MoSeTe, Br$_{\mathrm{Te}}$ center (site 1 of 2) in a sheet, 25% Br
functional: DFT (r2SCAN)
remark: doubtful
work function: 5.0 eV

In$_2$SbBi (space group P4mm), 2D form, 2 layers
functional: rVV10
remark: doubtful
work function: 4.3 eV

TaNb3O8 (space group Cmmm), (010) surface, 3.5 Å film
functional: DFT (PBEsol)
work function: 5.5 eV

Li$_2$MgPb(0001) (space group P6$_3$/mmc), 17.3 Å film
functional: DFT (PBE)
remark: doubtful: the k-mesh, or the interpolation on it, may be too coarse
work function: 2.8 eV